Compound	Space group	Theory	net magnetic moment μ [μ_B/atom]
YbMoO₄Cl	No. 2	r2SCAN	0.14
SrCaMn(PO₄)₂	No. 2	r2SCAN+U	0.00